Simulation summary

InGaAlAs3 (P3m1)
functional: PBEsol
ΔEf: -0.3 eV atom⁻¹

NiPt2CoSi4 (Pm)
functional: r2SCAN
mean distance between the nickel site and the 10 closest atoms: 2.537 Å

Cd3Sb2 (Pn-3m)
functional: PBEsol
V/N: 30 Å³/atom

MgGeN2 (P3m1), -2.25% biaxial strain in the (0001) plane
functional: MS2
ΔE vs. the undeformed cell: 13.85 meV/atom
average in-plane normal stress (+ tensile, − compressive): -8.099 GPa